Computed values

- gaseous Mn(O2CH)2⁺, quintet, cation of: bis(formato)manganese: ωB97X-D3(BJ) distance from the manganese centre to a ligand oxygen atom 1.919 Å, smallest angle between two Mn–O bonds at the same Mn atom 68 deg, maximum O–Mn–O valence angle 180 deg
- gaseous MnOCl2⁻, quintet, anion of: dichlorooxomanganese: ωB97X-D3(BJ) Mn–O separation 1.763 Å, distance from the manganese centre to a ligand chlorine atom 2.291 Å, Cl–Mn–Cl valence angle 111 deg, Cl–Mn–O valence angle 124 deg